Calculated properties

Within r2SCAN on r2SCAN+rVV10 geometries, a Cl atom (bonded to 2 La of the surface) of reacted SiH2Cl2 (split into ClH2Si (on La and O) and Cl (on La)) on clean (0001) surface of hexagonal La2O3 (coverage 0.83 per nm²) (remark: other products may be lower) is found to have a Cl Bader charge (ground state) of -0.78 e.
A Cl atom (bonded to Ge of the surface) of the adsorbed product of the step SiCl3* → SiCl2* + Cl* (earlier: Si2Cl6 dissociates at its bond to SiCl3; SiCl3 = trichlorosilyl) on Ge(100)-p(2×2) (clean, buckled dimers) (coverage 0.78 per nm²) was studied in r2SCAN on r2SCAN+rVV10 geometries (remark: the product may have lower forms), where its Cl Bader charge (ground state) equals -0.56 e, its Bader atomic charge q(Cl) in the core-hole final state, hole charge counted equals 0.07 e and its increase in the adsorbate's Bader electron population with the core hole (an overestimate of the charge transfer) equals 0.27.
Within r2SCAN on r2SCAN+rVV10 geometries, a Cl atom (bonded to Si of the surface) of reacted ClF3 (split into Cl (on Si) and 3 × F (on Si)) on H/Si(110) (1 ML, one H on each top Si) (coverage 0.80 per nm²) (remark: other products may be lower) is found to have a Cl Bader charge (ground state) of -0.77 e, a Bader atomic charge q(Cl) in the core-hole final state, hole charge counted of -0.07 e and an increase in the adsorbate's Bader electron population with the core hole (an overestimate of the charge transfer) of 0.27.
Within r2SCAN on r2SCAN+rVV10 geometries, a Cl atom (bonded to Si, and to Al of the surface) of intact adsorbed SiHCl3 on bare AlN(10-10) (coverage 1.08 per nm²) (remark: partly dissociated, with a bond stretched by over 18%; at best metastable, as a reacted form is lower) is found to have a Cl Bader charge (ground state) of -0.79 e, a Bader atomic charge q(Cl) in the core-hole final state, hole charge counted of -0.04 e and an increase in the adsorbate's Bader electron population with the core hole (an overestimate of the charge transfer) of 0.18.
A Cl atom (bonded to Si, and to Ir of the surface) of intact adsorbed SiCl2 on bare Ir(111) (coverage 0.98 per nm²) was studied in r2SCAN on r2SCAN+rVV10 geometries (remark: at best metastable, as a reacted form is lower), where its Cl Bader charge (ground state) equals -0.63 e, its Bader atomic charge q(Cl) in the core-hole final state, hole charge counted equals -0.07 e and its increase in the adsorbate's Bader electron population with the core hole (an overestimate of the charge transfer) equals 0.73.
A Cl atom (in Cl2Si; bonded to Si; one of 2 alike) of the adsorbed product of the step SiCl3* → SiCl2* + Cl* (earlier: Si2Cl6 dissociates at its bond to SiCl3; SiCl3 = trichlorosilyl) on clean monoclinic ZrO2(-111) surface (coverage 0.75 per nm²) was studied in r2SCAN on r2SCAN+rVV10 geometries (remark: the product may have lower forms), where its Cl Bader charge (ground state) equals -0.75 e, its Bader atomic charge q(Cl) in the core-hole final state, hole charge counted equals 0.01 e, its increase in the adsorbate's Bader electron population with the core hole (an overestimate of the charge transfer) equals 0.21 and its highest minus lowest initial-state Cl 2p3/2 core-level shift (CLS) among like atoms equals 0.09 eV.
Within r2SCAN on r2SCAN+rVV10 geometries, a Cl atom (bonded to Zr; accepting an H bond from N; one of 4 alike) of intact adsorbed ZrCl4 on TiN(111), with a full layer of NH in the places of the next N (coverage 1.08 per nm²) (remark: an idealized termination) is found to have a Cl Bader charge (ground state) of -0.65 e, a Bader atomic charge q(Cl) in the core-hole final state, hole charge counted of 0.02 e and an increase in the adsorbate's Bader electron population with the core hole (an overestimate of the charge transfer) of 0.44.